Calculated properties

L10 FeNi (P4/mmm) / GGA-PBEsol / bulk modulus B0: 209 GPa
PdNi5Se8 (#119), Vac_Ni[0] (4-fold site), periodic cell with 28 atoms / OFR2 / mean density of states in a window of roughly ±0.4 eV centred on EF: 0.571 states/eV per atom
Ba2FeTaO6 (P4/mmm) / r²SCAN (remark: not the ground state) / mean density of states in a window of roughly ±0.4 eV centred on EF: 0.134 states/eV per atom / spin polarisation in the vicinity of the Fermi level: -61.65 % / maximum atom-resolved spin moment: 3.981 μ_B
BaRh2Zn (R3m), (11-20) surface, 10.9 Å film / MS-B86bl / calculated electronic band gap: 0.00 eV